First-principles data

* Ru (ruthenium) (space group P6_3/mmc), Co substituting for Ru at the (10-11) coherent twin boundary: RPBE on r²SCAN geometries (remark: not checked against measurements; this method finds another magnetic state) segregation energy (on the tighter site in the fault plane, negative if bound) -0.354 eV
* H_Co defect 3.0 Å beneath the Co/Si-terminated (100) surface of CoSi, H displaced to one side of the vacant site, energy includes forming the vacancy: BEEF-vdW on rescaled rev-vdW-DF2 geometries (remark: the same calculation in rev-vdW-DF2 missed its lab check on pure metals) segregation energy (from the like site 4.3 Å deep, negative if this site is favored) -0.10 eV
* one antimony atom incorporated on the silicon sublattice of ScSi at 2.1 Å below the scandium-terminated (010) face, c < a < b setting: BEEF-vdW on rescaled rev-vdW-DF2 geometries (remark: the same calculation in rev-vdW-DF2 missed its lab check on pure metals; reference state: run without spin, though it may be magnetic) segregation energy (from the like site 5.4 Å deep, negative if this site is favored) -0.04 eV
* Zr in place of one Si atom in the top plane of the Si-terminated MnP-type RhSi(011) surface, axes b < a < c: rev-vdW-DF2 (remark: this method missed its lab check on pure metals; reference state: a whole plane shifted sideways, so it may depend on the slab's size) segregation energy (from the like site 4.2 Å deep, negative if this site is favored) -0.95 eV
* S in place of one Al atom 2.9 Å below the Al-terminated NiAl(100) surface: rev-vdW-DF2 (remark: this method missed its lab check on pure metals; run without spin, though it may be magnetic) segregation energy (from the like site 5.7 Å deep, negative if this site is favored) -0.60 eV
* substitutional Pd on the Si site 0.6 Å below the Ni-terminated δ-Ni2Si(100) surface, axes chosen so that b < a < c: RPBE on rescaled rev-vdW-DF2 geometries (remark: the same calculation in rev-vdW-DF2 missed its lab check on pure metals) segregation energy (from the like site 3.5 Å deep, negative if this site is favored) -0.05 eV
* Sc in place of one Rh atom 1.2 Å below the Rh(110) surface: r²SCAN+rVV10 on rescaled rev-vdW-DF2 geometries (remark: the same calculation in rev-vdW-DF2 missed its lab check on pure metals; reference state: run without spin, though it may be magnetic) segregation energy (from the like site 5.2 Å deep, negative if this site is favored) -0.39 eV
* Ag (space group Fm-3m), Si on Ag's site at the coherent twin boundary on (111): RPBE on rescaled r²SCAN geometries (VASP) (remark: not checked against measurements) segregation energy (on the site nearest the fault plane, negative if bound) -0.017 eV
* AlSb (aluminum antimonide) (space group F-43m), lithium interstitial at an intrinsic-type stacking fault with (111) fault plane, defect charge of +1: r²SCAN (VASP) (remark: not checked against measurements; uncertain by about 0.005 eV from the potential step across the fault) segregation energy (on the lowest site in the fault, negative if bound, from the side of the polar fault on which the guest's energy is lower) -0.012 eV
* Pt (platinum) (space group Fm-3m), As substituting for Pt at the (111) coherent twin boundary: RPBE on r²SCAN geometries (remark: not checked against measurements) segregation energy (on the site nearest the fault plane, negative if bound) -0.069 eV
* Au (space group Fm-3m), Be on Au's site at the coherent twin boundary on (111): RPBE on rescaled r²SCAN geometries (VASP) (remark: not checked against measurements; a lower structure may be missing) segregation energy (on the site nearest the fault plane, negative if bound) 0.005 eV, segregation energy (on the lowest site near the fault, negative if bound) -0.002 eV
* CdSe (cadmium selenide) (space group P6_3mc), Sb_Se at the (0001) I2 stacking fault, defect charge of -1: r²SCAN (VASP) (remark: not checked against measurements; uncertain by about 0.01 eV from the potential step across the fault) segregation energy (on the site nearest the fault plane, negative if bound, from the side of the polar fault on which the guest's energy is lower) 0.004 eV, segregation energy (on the lowest site near the fault, negative if bound, from the side of the polar fault on which the guest's energy is lower) -0.007 eV
* Zr (space group P63/mmc), Mn on Zr's site at the I2 stacking fault on (0001): RPBE on r²SCAN geometries (remark: not checked against measurements) segregation energy (on the site nearest the fault plane, negative if bound) -0.012 eV, segregation energy (on the lowest site near the fault, negative if bound) -0.087 eV
* AlP (aluminum phosphide) (space group F-43m), lithium interstitial at an intrinsic-type stacking fault with (111) fault plane, defect charge of +1: r²SCAN (VASP) (remark: not checked against measurements; uncertain by about 0.005 eV from the potential step across the fault) segregation energy (on the lowest site in the fault, negative if bound, from the side of the polar fault on which the guest's energy is lower) 0.100 eV, segregation energy (on the lowest site near the fault, negative if bound, from the side of the polar fault on which the guest's energy is lower) -0.001 eV
* InN (space group P63mc), Sc on In's site at the inversion domain boundary of the type IDB* on (10-10), charge 0: r2SCAN (remark: not checked against measurements) segregation energy (on the site nearest the fault plane, negative if bound) -0.047 eV, segregation energy (on the lowest site near the fault, negative if bound) -0.056 eV